Computed values

Te2Zr (#12), (010) surface plane, 3.9 Å film
functional: PET-OMAD-S (machine-learned potential)
surface formation energy: 0.58 J m⁻²

S7SeSn3Zr (#1), neutral interstitial Se (Se_i), 24-atom cell
functional: rVV10
largest host-atom relaxation distance: 1.284 angstrom

LaRhSr2 (#8), neutral vacancy on the Rh sublattice (V_Rh), 36-atom cell
functional: hybrid DFT (HSE06)
density of states within about 0.4 eV of the Fermi energy: 0.733 states/eV per atom

As4Cd2Ge (#62), Cu replacing Ge (Cu_Ge), 1 in 4
functional: hybrid DFT (HSE06)
calculated width of the largest electronic gap close to E_F: 0.398 eV
calculated energy gap between occupied and unoccupied states: 0.000 eV